According to r2SCAN+rVV10, GaCl3(ads) on clean Ru(0001) (0.99 intact molecules per nm²) (remark: at best metastable, as a reacted form is lower in r2SCAN+rVV10) has a net Bader charge of the adsorbate of -0.45 e and a work function change upon adsorption of -0.11 eV.
According to r2SCAN+rVV10, Hf(OMe)4 adsorbed on hydroxylated anatase TiO2(001), with 4.7 terminal OH per nm² (0.78 intact molecules per nm²) (remark: the real surface's reconstruction is left out) has a net Bader charge of the adsorbate of 0.22 e and a VL shift upon adsorption of -1.03 eV.
According to rev-vdW-DF2, CN on Si-precovered (16.1 nm⁻²), Si-terminated CoSi2(111) (1.12 nm² of surface per periodic cell) has a net Bader charge of the adsorbate of -0.83 e, an adsorption-induced work function change of 0.64 eV and a highest harmonic wavenumber of the adsorbate of 2174 cm-1.
At the rev-vdW-DF2 level, CHOH on F-precovered Ir(111) (11.6 F/nm²) (1.03 nm² of surface per periodic cell) shows a net Bader charge of the adsorbate of 0.54 e, an adsorption-induced work function change of -0.52 eV and a highest harmonic wavenumber of the adsorbate of 2921 cm-1.
According to rev-vdW-DF2, cyclo[C(CH2CH3)CH2CH2CHCH] adsorbed on Si-terminated IrSi(011) (axes b < a < c) has a net Bader charge of the adsorbate of -1.23 e, an adsorption-induced work function change at a coverage of one adsorbate per 1.57 nm² of -0.33 eV and a highest harmonic wavenumber of the adsorbate of 3008 cm-1.
According to rev-vdW-DF2, CH3NCHO adsorbed on Cu(111) has a net Bader charge of the adsorbate of -0.55 e, an adsorption-induced work function change at a coverage of one adsorbate per 0.9 nm² of -0.56 eV and a highest harmonic wavenumber of the adsorbate of 2979 cm-1.
At the rev-vdW-DF2 level, CH3O* on Mo(111) shows a net Bader charge of the adsorbate of -0.64 e, an adsorption-induced work function change at a coverage of one adsorbate per 1.2 nm² of -0.29 eV and a highest harmonic wavenumber of the adsorbate of 2972 cm-1.
At the r2SCAN+rVV10 level, ZnEt2 adsorbed on hydroxylated wurtzite ZnO(0001), with 5.6 bridging OH per nm² (0.92 intact molecules per nm²) (remark: the slab has an unscreened polarization field; at best metastable, as a reacted form is lower in r2SCAN+rVV10; a bond of the surface opens) shows a net Bader charge of the adsorbate of 0.10 e and a VL shift upon adsorption of 0.77 eV.
According to r2SCAN+rVV10, SiH4 on amorphous Si2N2O with NH2, OH and NH surface densities of 1.7, 3.4 and 3.4 nm⁻² (0.85 intact molecules per nm²) (remark: one small patch, and a learned potential made the glass; the surface is metastable, as it has a lower form) has a net Bader charge of the adsorbate of 0.01 e and a VL shift upon adsorption of 0.03 eV.
At the rev-vdW-DF2 level, SiH2OC(CH3)(CHC(CH3)(O)) adsorbed on Si-terminated PtSi(011) (axes b < a < c) (remark: some starts fell apart, so it may be short-lived) shows a net Bader charge of the adsorbate of -0.95 e, an adsorption-induced work function change at a coverage of one adsorbate per 1.58 nm² of -0.19 eV and a highest harmonic wavenumber of the adsorbate of 3066 cm-1.
According to rev-vdW-DF2, Rh(cod)Cp adsorbed on Rh(111) precovered with 5.1 H per nm² (1.57 nm² cell, cod: 1,5-cyclooctadiene) has a net Bader charge of the adsorbate of 0.17 e, an adsorption-induced work function change of -1.67 eV and a highest harmonic wavenumber of the adsorbate of 3098 cm-1.
According to rev-vdW-DF2, COH on the mixed aluminum/nickel-terminated NiAl (110) surface has a net Bader charge of the adsorbate of -1.09 e, an adsorption-induced work function change at a coverage of one adsorbate per 0.94 nm² of -0.17 eV and a highest harmonic wavenumber of the adsorbate of 3544 cm-1.
At the r2SCAN+rVV10 level, the H2O/amorphous SiO2 adsorption system, dried surface with strained, exposed silicon and 1.4 free OH per nm² (0.69 intact molecules per nm²) (remark: one small patch, and a learned potential made the glass; the surface is metastable, as it has a lower form; at best metastable, as a reacted form is lower in r2SCAN+rVV10) shows a net Bader charge of the adsorbate of 0.00 e and a VL shift upon adsorption of -0.44 eV.
According to r2SCAN+rVV10, H2O adsorbate on a bare β-Si3N4(10-10) slab (0.76 intact molecules per nm²) has a net Bader charge of the adsorbate of 0.03 e and a VL shift upon adsorption of -1.13 eV.
According to r2SCAN+rVV10, XeF2 adsorbed on a free monolayer of MoS2, with one top S in 16 missing (coverage 0.72 per nm², intact) (remark: at best metastable, as a reacted form is lower in r2SCAN+rVV10) has a net Bader charge of the adsorbate of -0.03 e and a VL shift upon adsorption of -0.05 eV.
According to r2SCAN+rVV10, MoOCl4 adsorbed on hydroxylated m-HfO2(-111), 2.3 terminal + 2.3 bridging OH nm⁻² (0.76 intact molecules per nm²) (remark: partly dissociated, with a bond stretched by over 18%; a bond of the surface opens) has a net Bader charge of the adsorbate of -0.44 e and a VL shift upon adsorption of 0.59 eV.